When a C atom (bonded to 3 H and O; one of 4 alike) of gaseous tetramethoxotitanium (Ti(OMe)4) (isolated molecule) is calculated with r2SCAN+rVV10, the shortest bond length C-H is 1.09 Å, the longest bond length C-H is 1.10 Å and the bond length C-O is 1.40 Å. When gaseous GaBr3(thf)⁻ (doublet, in loosely held pieces, anion of: tribromo(tetrahydrofuran)gallium) is calculated with ωB97X-D3(BJ), the zero-point energy is 3.294 eV. We ran PBEsol + transition-state theory with r2SCAN vibrations on palladium silicide (Pd2Si) (P-62m) (0.2 at.% excess Si) (remark: the same calculation in r2SCAN missed its lab check on diffusion in compounds; the vibrations may not be converged with the k-points; the crystal distorts easily, so it may depend on the cell; may be far off, as the crystal is nearly unstable; a lower path may exist) and found that its log10 of the net-transport (not tracer) diffusivity of Pd in cm²/s at 100 °C (along c) is -25.0, its log10 of the net-transport (not tracer) diffusivity of Pd in cm²/s at 300 °C (along c) is -17.3 and its log10 of the net-transport (not tracer) diffusivity of Pd in cm²/s at 400 °C (along c) is -15.2. When an oxygen monovacancy (V_O) in corundum (alumina) (charge -1, spin 1/2, about C1 symmetry, nucleus: Al with 5 O at 1.89 to 2.04 Å, with the most spin) is calculated with r2SCAN on HSE06 geometries (remark: this charge is never the stable one; the isotropic part lacks core polarization), the isotropic ²⁷Al hyperfine coupling a is 714 MHz and the axial ²⁷Al hyperfine coupling b (A∥ = a + 2b) is 22.5 MHz. We ran r2SCAN+rVV10//rev-vdW-DF2 on CH3C(O)CH2O(a) → CH2C(O)CH2O(a) + H(a) on the Cu(111) facet (remark: not checked against measurements) and found that its reaction energy (each species adsorbed separately) is 0.22 eV. We ran scalar-relativistic LDA on an isolated pair of neutral F and I atoms (lowest electronic state found, classical scattering by the repulsive part of the potential, by centre-of-mass energy) (remark: not checked against measurements) and found that its momentum-transfer cross section (at 100 eV) is 3.20 Å², its momentum-transfer cross section (at 300 eV) is 1.98 Å², its momentum-transfer cross section (at 1000 eV) is 0.973 Å² and its momentum-transfer cross section (at 3000 eV) is 0.453 Å². We ran ωB97X-D3(BJ) on gaseous Mn(OH)(CO)3⁺ (sextet, cation of: tricarbonyl(hydroxo)manganese) and found that its Mn-O distance (center to ligand) is 1.793 Å, its shortest Mn-C distance (center to ligand) is 2.290 Å, its longest Mn-C distance (center to ligand) is 2.318 Å, its smallest C-Mn-C angle is 105 degrees, its largest C-Mn-C angle is 107 degrees and its smallest C-Mn-O angle is 105 degrees. We ran HSE06 (partly with r2SCAN force constants) + T-matrix and Boltzmann transport on arsenic vacancies in zinc-blende indium arsenide (F-43m) (charge +1, no free-carrier scattering, 1e20 defects/cm³) (remark: the same calculation in r2SCAN missed its lab check on dopants that give free carriers; the defect's scattering is probably a little low; a lower structure may have been missed; this charge state may not be the stable one) and found that its reduction of the lattice thermal conductivity at 300 K is 67 % and its added thermal resistivity at 300 K is 74 m K/kW. We ran r2SCAN+rVV10 on HfCl4 on Si(100)-(2×1) where every dimer carries one OH on one atom and one H on the other, the OH always on the same side of the row (coverage 0.85 per nm², intact) (remark: not checked against measurements) and found that its adsorption energy (negative if bound) is -1.25 eV. We ran HISS on a carbon divacancy (V_C–V_C) in 4H-silicon carbide (on the quasi-cubic site of C and the quasi-cubic site of C, net spin 1 μB at charge +1 and 0 μB at charge 0) and found that its mass-weighted displacement ΔQ between the charge states (+1/0) is 1.34 amu^½ Å and its largest displacement of an atom between the charge states (+1/0) is 0.20 Å. When bismuth-doped SiGe (F-43m) with a dopant concentration of 2.2×10²⁰ atoms/cm³ (0.926% of the silicon replaced) (ordered alloy, periodic array of neutral dopants, at the undoped r2SCAN lattice, no spin-orbit coupling) is calculated with DFT-r2SCAN (remark: the same calculation in HSE06 missed its lab check), the computed change in the band gap on doping (between the host-like band edges) is -0.017 eV. When TiO2 in the rutile structure with Ge occupying 1 of the Ti sites in 8 formula units ((110) film at +2% biaxial strain, space group Cm, the ideal rutile cell's axes a ≤ b) is calculated with DFT-PBEsol (remark: not checked against measurements; functionals disagree on whether it's polar; for one orientation of the dopants; the soft mode is very sensitive to the pseudopotentials; the cell is polar, so this may be a frozen ferroelectric's response; undoped rutile TiO2 comes out much too soft; includes local shifts around the defects), the ionic polarization from formal charges is 9.5 μC/cm².